DFT results

ordered In1.5Al0.5O3 in R-3, Ni_i by r2SCAN, against HSE06's band edges => defect's deepest level, from the nearer band edge 0.50 eV
cubic GaAs, Ge_As by r2SCAN, against HSE06's band edges => defect's deepest level, from the nearer band edge 0.12 eV, dopant acceptor level above the valence-band top 0.12 eV
In3Ga5O12 in Ia-3d, interstitial Ag by r2SCAN, against HSE06's band edges => defect's deepest level, from the nearer band edge 1.45 eV
InAsS3 in Cmc21, H_i by r2SCAN+rVV10, against HSE06's band edges => defect's deepest level, from the nearer band edge 0.55 eV, defect's donor level, below the conduction-band bottom 0.55 eV, defect's acceptor level, above the valence-band top 0.95 eV, formation energy of interstitial H⁺ at the valence-band top 0.12 eV
Bi2BaO4 in C2/m, Fe_i by r2SCAN+rVV10, against HSE06's band edges => defect's deepest level, from the nearer band edge 1.43 eV
luzonite-type In0.75Ga0.25As in P-43m, H_i by a hydrogen-like model (on r2SCAN+rVV10's band mass) (remark: a hydrogen-like estimate) => defect's deepest level, from the nearer band edge 0.00 eV, defect's donor level, below the conduction-band bottom 0.00 eV
PdSiSe3 in C2/m, interstitial H by r2SCAN+rVV10, against HSE06's band edges => defect's deepest level, from the nearer band edge 0.51 eV, defect's donor level, below the conduction-band bottom 0.51 eV, defect's acceptor level, above the valence-band top 1.72 eV, formation energy of interstitial H⁺ at the valence-band top 0.26 eV
In2BaTe4 in Cccm, Zn_In by r2SCAN+rVV10, against HSE06's band edges => defect's deepest level, from the nearer band edge 0.43 eV, defect's donor level, below the conduction-band bottom 1.31 eV, defect's acceptor level, above the valence-band top 0.43 eV, defect's classical barrier to capture 0.47 eV, peak energy of the acceptor's emission 0.85 eV